DFT results

compound  system  theory  remark  stable charge across the gap of GaN [e]
C on N's site with added H near the interface of Al2O3 on GaN(0001)  4.1 Å from the Al<sub>2</sub>O<sub>3</sub>/Ga-face GaN(0001) interface (interface 1), on the GaN side  HSE06  one site in one model; shallow levels aren't counted  0.00
N dangling bond back-bonded to two Si with H added, near the interface of Si<sub>3</sub>N<sub>4</sub> with the polar faces of GaN  2.5 Å into amorphous Si<sub>3</sub>N<sub>4</sub> from interface 2 (N face, (000-1), of GaN)  HISS  one site in one model; shallow levels aren't counted; a lower structure may be missing; a form with H as a separate proton is probably lower  0.00
Si_Ga near the interface of pseudomorphic Al<sub>0.25</sub>Ga<sub>0.75</sub>N on GaN(0001)  4.2 Å into the Al0.25Ga0.75N from interface 1, the Ga face, (0001), of GaN against Al0.25Ga0.75N  TASK  one site in one model; shallow levels aren't counted  1
Ga at the Si site near the SiO<sub>2</sub>-on-GaN polar-face interfaces  3.8 Å into amorphous SiO<sub>2</sub> from interface 2 (N face, (000-1), of GaN), site bonded to 4 O  r2SCAN  one site in one model; shallow levels aren't counted  -1